Computed values

crystal, system, theory, remark, A_iso(⁶⁹Ga) [MHz], dipolar hyperfine coupling T(⁶⁹Ga) (A∥ = A_iso + 2T) [MHz]
gallium(III) nitride (GaN), "magnesium-manganese pair (Mg(Ga)–Mn(Ga)), charge 0, spin 3/2, about Cs symmetry, nucleus: Ga with 4 N at 1.94 to 1.98 Å, 3.18 Å from the atom with the most spin, mean of 2 alike", DD-PBE0 on HSE06 geometries, the isotropic part lacks core polarization, 30.0, 1.94